DFT results

[r2SCAN, from the optical spectrum] cubic In6MgSr in Fm-3m, cubic: Drude plasma frequency = 7.27 eV
[r2SCAN, from the optical spectrum] NiCuBe2 in Fm-3m: Drude plasma frequency = 8.56 eV
[r2SCAN, from the optical spectrum] trigonal K3H2 in P-3m1, trigonal: Drude plasma frequency = 2.16 eV
[r2SCAN+rVV10, from the optical spectrum] tetragonal CuHf4P in P4/mcc, tetragonal: Drude plasma frequency = 3.29 eV